Simulation summary

CeIr2Si2 [I4/mmm]
functional: r²SCAN
Ce 5d orbital occupancy per atom: 2.4
cerium 5d band centre (filled states only, Fermi level at zero): -3.27 eV
Ce 4f orbital occupancy per atom: 1.1
cerium 4f band centre (filled states only, Fermi level at zero): -0.66 eV
Ir 5d orbital occupancy per atom: 8.0
iridium 5d band centre (filled states only, Fermi level at zero): -3.86 eV

Hf2Rh5Al [Pbam, orthorhombic]
functional: r²SCAN
Hf 5d orbital occupancy per atom: 2.8
hafnium 5d band centre (filled states only, Fermi level at zero): -3.11 eV
Rh 4d orbital occupancy per atom: 8.3
rhodium 4d band centre (filled states only, Fermi level at zero): -2.64 eV
Al 3p orbital occupancy per atom: 2.2
aluminum 3p band centre (filled states only, Fermi level at zero): -3.33 eV

CsZnScTe2Se [Cmcm, orthorhombic]
functional: r²SCAN+rVV10
Te 5s orbital occupancy per atom: 1.8
centre of gravity of the occupied Te 5s states with respect to the top of the valence band: -10.71 eV
Te 5p orbital occupancy per atom: 4.9
centre of gravity of the occupied Te 5p states with respect to the top of the valence band: -1.97 eV
Se 4p orbital occupancy per atom: 5.0
centre of gravity of the occupied Se 4p states with respect to the top of the valence band: -2.82 eV

LaNiN [P42/mmc, tetragonal]
functional: r²SCAN
N 2p orbital occupancy per atom: 4.1
nitrogen 2p band centre (filled states only, Fermi level at zero): -4.26 eV

MnGa2O4 [Fd-3m, cubic]
functional: r²SCAN+U
Mn 3d orbital occupancy per atom: 5.2
centre of gravity of the occupied Mn 3d states with respect to the top of the valence band: -1.92 eV
Ga 4s orbital occupancy per atom: 0.5
centre of gravity of the occupied Ga 4s states with respect to the top of the valence band: -6.44 eV
Ga 4p orbital occupancy per atom: 0.7
centre of gravity of the occupied Ga 4p states with respect to the top of the valence band: -4.40 eV

Zr2RhGe2 [C2/m, monoclinic]
functional: r²SCAN
Zr 4d orbital occupancy per atom: 3.0
zirconium 4d band centre (filled states only, Fermi level at zero): -2.25 eV
Rh 4d orbital occupancy per atom: 8.4
rhodium 4d band centre (filled states only, Fermi level at zero): -3.07 eV
Ge 4s orbital occupancy per atom: 1.3
germanium 4s band centre (filled states only, Fermi level at zero): -9.49 eV

MnRhO4 [P21/c, monoclinic]
functional: r²SCAN+U
Mn 3d orbital occupancy per atom: 4.8
manganese 3d band centre (filled states only, Fermi level at zero): -4.97 eV
Rh 4d orbital occupancy per atom: 6.9
rhodium 4d band centre (filled states only, Fermi level at zero): -3.69 eV
O 2p orbital occupancy per atom: 4.9
oxygen 2p band centre (filled states only, Fermi level at zero): -4.25 eV

CsIF8 [P4/nmm, tetragonal]
functional: r²SCAN
Cs 5p orbital occupancy per atom: 6.0
centre of gravity of the occupied Cs 5p states with respect to the top of the valence band: -3.58 eV
I 5p orbital occupancy per atom: 1.3
centre of gravity of the occupied I 5p states with respect to the top of the valence band: -6.18 eV
F 2p orbital occupancy per atom: 5.5
centre of gravity of the occupied F 2p states with respect to the top of the valence band: -1.99 eV

NaSrTiF6 [P212121, orthorhombic]
functional: r²SCAN+U
Ti 3d orbital occupancy per atom: 1.9
centre of gravity of the occupied Ti 3d states with respect to the top of the valence band: -3.65 eV
F 2p orbital occupancy per atom: 5.7
centre of gravity of the occupied F 2p states with respect to the top of the valence band: -5.62 eV

BaScO(AsO4) [C2/c, monoclinic]
functional: r²SCAN
Ba 5p orbital occupancy per atom: 5.9
centre of gravity of the occupied Ba 5p states with respect to the top of the valence band: -10.49 eV
Sc 3d orbital occupancy per atom: 1.2
centre of gravity of the occupied Sc 3d states with respect to the top of the valence band: -2.25 eV
As 4s orbital occupancy per atom: 0.5
centre of gravity of the occupied As 4s states with respect to the top of the valence band: -8.69 eV

HgS [Pm-3n, cubic]
functional: r²SCAN+rVV10
Hg 5d orbital occupancy per atom: 9.9
centre of gravity of the occupied Hg 5d states with respect to the top of the valence band: -6.38 eV
S 3p orbital occupancy per atom: 5.0
centre of gravity of the occupied S 3p states with respect to the top of the valence band: -2.57 eV

CaRh2IrC [P4/mmm, tetragonal]
functional: r²SCAN
Rh 4d orbital occupancy per atom: 8.3
rhodium 4d band centre (filled states only, Fermi level at zero): -2.48 eV
Ir 5d orbital occupancy per atom: 7.9
iridium 5d band centre (filled states only, Fermi level at zero): -2.86 eV
C 2p orbital occupancy per atom: 3.3
carbon 2p band centre (filled states only, Fermi level at zero): -5.86 eV

La2Ir3PdGa4 [P-4m2, tetragonal]
functional: r²SCAN
Pd 4d orbital occupancy per atom: 9.2
palladium 4d band centre (filled states only, Fermi level at zero): -3.68 eV
Ga 4s orbital occupancy per atom: 1.1
gallium 4s band centre (filled states only, Fermi level at zero): -7.00 eV
Ga 4p orbital occupancy per atom: 2.0
gallium 4p band centre (filled states only, Fermi level at zero): -3.32 eV

Li2Hf(BO3)2 [P-3, trigonal]
functional: r²SCAN+rVV10
Hf 5d orbital occupancy per atom: 1.6
centre of gravity of the occupied Hf 5d states with respect to the top of the valence band: -3.43 eV
B 2p orbital occupancy per atom: 1.1
centre of gravity of the occupied B 2p states with respect to the top of the valence band: -4.19 eV
O 2p orbital occupancy per atom: 5.0
centre of gravity of the occupied O 2p states with respect to the top of the valence band: -2.43 eV

Ba2NbWN5 [Cmc21]
functional: r²SCAN
Ba 5p orbital occupancy per atom: 5.9
centre of gravity of the occupied Ba 5p states with respect to the top of the valence band: -11.61 eV
Nb 4d orbital occupancy per atom: 3.2
centre of gravity of the occupied Nb 4d states with respect to the top of the valence band: -2.67 eV
W 5d orbital occupancy per atom: 3.6
centre of gravity of the occupied W 5d states with respect to the top of the valence band: -3.88 eV

Zr2Rh4Pt2B [I4/mmm, tetragonal]
functional: r²SCAN
Zr 4d orbital occupancy per atom: 2.8
zirconium 4d band centre (filled states only, Fermi level at zero): -3.25 eV
Rh 4d orbital occupancy per atom: 8.3
rhodium 4d band centre (filled states only, Fermi level at zero): -2.81 eV
Pt 5d orbital occupancy per atom: 8.8
platinum 5d band centre (filled states only, Fermi level at zero): -4.10 eV

Ta2NiTe7 [C2/m, monoclinic]
functional: r²SCAN+rVV10
Ni 3d orbital occupancy per atom: 8.8
nickel 3d band centre (filled states only, Fermi level at zero): -2.49 eV
Ta 5d orbital occupancy per atom: 4.1
tantalum 5d band centre (filled states only, Fermi level at zero): -3.02 eV
Te 5s orbital occupancy per atom: 1.8
tellurium 5s band centre (filled states only, Fermi level at zero): -11.66 eV

K3Ag3HgCl8 [R-3m]
functional: r²SCAN+rVV10
K 3p orbital occupancy per atom: 6.0
centre of gravity of the occupied K 3p states with respect to the top of the valence band: -12.42 eV
Ag 4d orbital occupancy per atom: 9.9
centre of gravity of the occupied Ag 4d states with respect to the top of the valence band: -1.43 eV
Hg 5d orbital occupancy per atom: 10
centre of gravity of the occupied Hg 5d states with respect to the top of the valence band: -5.86 eV

MnAl2WO8 [Cmmm, orthorhombic]
functional: r²SCAN+U
O 2p orbital occupancy per atom: 5.0
centre of gravity of the occupied O 2p states with respect to the top of the valence band: -3.34 eV

Ag3Mg2SnS6 [C2/m, monoclinic]
functional: r²SCAN
Ag 4d orbital occupancy per atom: 9.8
silver 4d band centre (filled states only, Fermi level at zero): -3.22 eV
Sn 5s orbital occupancy per atom: 1.2
tin 5s band centre (filled states only, Fermi level at zero): -8.06 eV
Sn 5p orbital occupancy per atom: 2.0
S 3p orbital occupancy per atom: 5.0

SrAl4Te7 [Pmn21, orthorhombic]
functional: r²SCAN+rVV10
Al 3p orbital occupancy per atom: 1.8
Te 5s orbital occupancy per atom: 1.7
centre of gravity of the occupied Te 5s states with respect to the top of the valence band: -10.52 eV
Te 5p orbital occupancy per atom: 4.5
centre of gravity of the occupied Te 5p states with respect to the top of the valence band: -1.93 eV

KHCO3 [P21/c]
functional: r²SCAN+rVV10
O 2p orbital occupancy per atom: 4.8
centre of gravity of the occupied O 2p states with respect to the top of the valence band: -3.11 eV

Rb2AuI8 [C2/m]
functional: r²SCAN+rVV10
Rb 4p orbital occupancy per atom: 6.0
rubidium 4p band centre (filled states only, Fermi level at zero): -10.38 eV
Au 5d orbital occupancy per atom: 9.4
gold 5d band centre (filled states only, Fermi level at zero): -4.29 eV
I 5p orbital occupancy per atom: 5.2
iodine 5p band centre (filled states only, Fermi level at zero): -1.87 eV

BaMn2O(PO4)2 [C2]
functional: r²SCAN+U
O 2p orbital occupancy per atom: 5.1
centre of gravity of the occupied O 2p states with respect to the top of the valence band: -3.44 eV

AgPbInF6 [P42nm, tetragonal]
functional: r²SCAN
In 5s orbital occupancy per atom: 0.4
centre of gravity of the occupied In 5s states with respect to the top of the valence band: -6.25 eV
In 5p orbital occupancy per atom: 0.5
centre of gravity of the occupied In 5p states with respect to the top of the valence band: -4.70 eV
F 2p orbital occupancy per atom: 5.6
centre of gravity of the occupied F 2p states with respect to the top of the valence band: -3.80 eV

CsCoScSe3 [Cmcm, orthorhombic]
functional: r²SCAN+rVV10
Cs 5p orbital occupancy per atom: 6.0
centre of gravity of the occupied Cs 5p states with respect to the top of the valence band: -8.50 eV
Co 3d orbital occupancy per atom: 7.5
centre of gravity of the occupied Co 3d states with respect to the top of the valence band: -2.56 eV
Sc 3d orbital occupancy per atom: 1.7
Se 4p orbital occupancy per atom: 4.9

Rb4HgBr6 [R-3c]
functional: r²SCAN+rVV10
Rb 4p orbital occupancy per atom: 6.0
centre of gravity of the occupied Rb 4p states with respect to the top of the valence band: -9.25 eV
Hg 5d orbital occupancy per atom: 10
centre of gravity of the occupied Hg 5d states with respect to the top of the valence band: -5.33 eV
Br 4p orbital occupancy per atom: 5.7
centre of gravity of the occupied Br 4p states with respect to the top of the valence band: -1.08 eV

In3Se [Imm2, orthorhombic]
functional: r²SCAN+rVV10
In 5s orbital occupancy per atom: 1.3
indium 5s band centre (filled states only, Fermi level at zero): -4.80 eV
In 5p orbital occupancy per atom: 1.6
Se 4p orbital occupancy per atom: 4.4
selenium 4p band centre (filled states only, Fermi level at zero): -3.27 eV

YIrSn [Pnma, orthorhombic]
functional: r²SCAN
Y 4d orbital occupancy per atom: 2.1
yttrium 4d band centre (filled states only, Fermi level at zero): -2.59 eV
Ir 5d orbital occupancy per atom: 8.2
iridium 5d band centre (filled states only, Fermi level at zero): -2.58 eV
Sn 5s orbital occupancy per atom: 1.3
tin 5s band centre (filled states only, Fermi level at zero): -8.19 eV

ZrNbMo [Imma]
functional: r²SCAN
Zr 4d orbital occupancy per atom: 2.9
zirconium 4d band centre (filled states only, Fermi level at zero): -1.23 eV
Nb 4d orbital occupancy per atom: 4.3
niobium 4d band centre (filled states only, Fermi level at zero): -1.68 eV
Mo 4d orbital occupancy per atom: 5.3
molybdenum 4d band centre (filled states only, Fermi level at zero): -1.80 eV

RbLiBeCl4 [P21/m, monoclinic]
functional: r²SCAN
Rb 4p orbital occupancy per atom: 6.0
centre of gravity of the occupied Rb 4p states with respect to the top of the valence band: -9.10 eV
Cl 3p orbital occupancy per atom: 5.5
centre of gravity of the occupied Cl 3p states with respect to the top of the valence band: -1.78 eV

Ba2LaInO5 [Cmc21]
functional: r²SCAN
In 5s orbital occupancy per atom: 0.6
centre of gravity of the occupied In 5s states with respect to the top of the valence band: -4.40 eV
In 5p orbital occupancy per atom: 0.8
centre of gravity of the occupied In 5p states with respect to the top of the valence band: -2.44 eV
O 2p orbital occupancy per atom: 5.1
centre of gravity of the occupied O 2p states with respect to the top of the valence band: -1.17 eV